DFT results

r2SCAN predicts that Am4O12Zr3 [No. 2] has an electron DOS mass mde of 6.8 m_0, an effective conduction band density of states (300 K) of 4.5e+20 cm⁻³, an energy offset of the next same-spin conduction band of 0.04 eV, a mh* of 24 m_0, a density of states effective mass of holes of 16 m_0 and an effective density of states in the valence band at 300 K of 1.7e+21 cm⁻³.
r2SCAN+rVV10 predicts that C7H7N5 [No. 14] has an electron DOS mass mde of 2.9 m_0, an effective conduction band density of states (300 K) of 1.3e+20 cm⁻³, a gap to the next-higher conduction band of 0.00 eV, a mh* of 7.7 m_0, a density of states effective mass of holes of 8.7 m_0 and an effective density of states in the valence band at 300 K of 6.4e+20 cm⁻³.